First-principles data

We ran LDA on ZrMo3S5Te3 (space group P3m1, trigonal) and found that its near-Fermi-level density of states (DOS, window half-width ≈ 0.4 eV) is 0.301 states/eV per atom and its max. atomic spin moment m_s is 0.001 μB.